Simulation summary

compound; symmetry; functional; interband ε2 (0.5 eV); interband ε2 (0.75 eV); interband ε2 (1 eV); interband ε2 (1.25 eV); interband ε2 (1.5 eV); interband ε2 (2 eV)
orthorhombic CaLaCuSi₃; Fmmm; r2SCAN meta-GGA; 19; 18; 17; 12; 14; 15